Simulation summary

formula	symmetry	theory	result
TiSiC2	No. 115	GGA-PBE	hole eff. mass (directional harmonic avg.) 1.231 mₑ
zinc silicon nitride (ZnSiN2)	No. 156	GGA-PBEsol	hole eff. mass (directional harmonic avg.) 0.638 mₑ; shear modulus (VRH average) 94.88 GPa; Young's modulus E in the Hill approximation 243.2 GPa; elastic tensor component C11 321.7 GPa; elastic tensor component C12 126.8 GPa